Simulation summary

HfZrN2O (I4mm), neutral H interstitial, 25-atom cell by DFT-HSE06 => theoretical largest energy gap near the Fermi level 2.812 eV, theoretical electronic gap between occupied and empty levels 0.000 eV
Rb2GeClBr3 (Immm), neutral Br vacancy (6-fold site), 35-atom cell by DFT-PBEsol => theoretical largest energy gap near the Fermi level 0.842 eV, theoretical electronic gap between occupied and empty levels 0.000 eV
InAu2Sr (10-10) surface (P63/mmc, hexagonal), film 8.3 angstroms in thickness by DFT-r2SCAN => average DOS within approximately ±0.2 eV of the Fermi level 0.594 states/eV per atom
Pb4Sr2I5Br7 (Pm, monoclinic) by rVV10 => volume 38.9 Å³ per atom
SrTeO4 (001) surface (C2/c, monoclinic), film 6.2 angstroms in thickness by DFT-PBEsol => CBM depth below vacuum 4.87 eV
FeCuI4 (C2, monoclinic) by BEEF-vdW => largest atomic spin magnetic moment 3.453 Bohr magnetons
Al4SrBaS8 (C222, orthorhombic) by DFT-r2SCAN => ΔHf -1.73 eV atom⁻¹
MoNbS3Se, arsenic incorporated on the selenium sublattice (As_Se) in a sheet, 1/6 substitution by DFT-r2SCAN => cell length a 3.293 Å, cell parameter along the b axis 5.744 Å, separation of the outermost nuclei along the surface normal 3.454 Å, mean distance between the dopant and its 3 nearest neighbours 2.637 Å, change in the in-plane area per atom -0.616 %
V2PtS6 (C2/m, monoclinic), sheet, 1-layer-thick film by HSE06+D3(BJ) (remark: doubtful: it includes the strain energy of another functional's geometry) => ΔHf -0.69 eV atom⁻¹
CuAgCo6 (C2/m, monoclinic), iridium incorporated on the cobalt sublattice (Ir_Co) (next to 2 Ag, 8 Co and 2 Cu), 1/24 substitution by DFT-PBEsol => cell length a 8.005 Å, cell parameter along the b axis 3.564 Å, cell length c 7.192 Å, mean distance between the dopant and its 12 nearest neighbours 2.572 Å, per-atom volume change ΔV/V0 1.228 %
InBaP, (100) film, roughly 8 angstroms thick, using the ordered phase's crystallographic axes by DFT-HSE06 => electron work function 3.29 eV
TiSTe (P2/m, monoclinic), selenium incorporated on the tellurium sublattice (Se_Te), 1/8 substitution by optPBE-vdW => average DOS within approximately ±0.4 eV of the Fermi level 0.428 states/eV per atom
SO3 (P21/c, monoclinic), antimony incorporated on the sulfur sublattice (Sb_S), dopant: Sb, 12.5% by HSE06+D3 => theoretical electronic gap between occupied and empty levels 2.372 eV, net spin magnetization integrated over the cell 1 Bohr magnetons, largest atomic spin magnetic moment 0.774 Bohr magnetons
SnIn3Pd12 (P4/mmm, tetragonal), neutral vacancy on the indium sublattice (V_In) (site 1 of 2), 32-site supercell, all Δμ = 0 relative to the elemental phases by PET-OMAD-S (machine-learned potential) => E_form 3.59 eV
Zn2CoSc3 (110) surface (P4/mmm, tetragonal), film 4.5 angstroms in thickness by DFT-PBEsol (remark: doubtful) => largest atomic spin magnetic moment 0.000 Bohr magnetons
NiNb5, (010) film, ~13 Å thick ({110} of the parent cubic lattice), outermost Nb replaced by Ti by HISS+SOC => average DOS within approximately ±0.2 eV of the Fermi level 0.974 states/eV per atom
FePO4 (P-1, triclinic) by PBEsol+DMFT => largest screened d-shell local moment in the paramagnetic phase 4.725 Bohr magnetons, largest instantaneous d-shell moment m_inst 4.750 Bohr magnetons
Zr3HfSTe7 (P3m1, trigonal), yttrium incorporated on the hafnium sublattice (Y_Hf), 1/4 substitution by HSE06+D3(BJ) => energy of substitution -0.75 eV
Al2ScB3N6 (Cm, monoclinic), germanium incorporated on the aluminum sublattice (Ge_Al) (site 2 of 2), 1/6 substitution by r2SCAN+rVV10 => theoretical largest energy gap near the Fermi level 2.432 eV, theoretical electronic gap between occupied and empty levels 0.581 eV
Ti2Ni3Cu3 (R32), neutral B interstitial, 32-atom cell by DFT-PBEsol => average DOS within approximately ±0.4 eV of the Fermi level 0.457 states/eV per atom
PtCaP (110) surface (Pmc21, orthorhombic), film 11.5 angstroms in thickness by HISS => ionisation energy 3.68 eV
HgCN2 (P21/c, monoclinic), zinc incorporated on the mercury sublattice (Zn_Hg), dopant: Zn, 25% by M08-HX => theoretical largest energy gap near the Fermi level 5.550 eV, theoretical electronic gap between occupied and empty levels 5.550 eV
GaN, calcium incorporated on the gallium sublattice (Ca_Ga), 1/18 substitution by GAM => energy of substitution 1.97 eV
ZnPtRhSc (F-43m, cubic), neutral antisite rhodium on the platinum sublattice (Rh_Pt), 32-site supercell by DFT-r2SCAN (remark: doubtful) => average DOS within approximately ±0.4 eV of the Fermi level 0.278 states/eV per atom